Computed values

1. CH2CHCHCH adsorbed on the Rh (100) facet: rev-vdW-DF2 shortest bond from adsorbate C to surface Rh 2.01 Å, C-H bond length within the adsorbate 1.10 Å, longest C-C bond length within the adsorbate 1.46 Å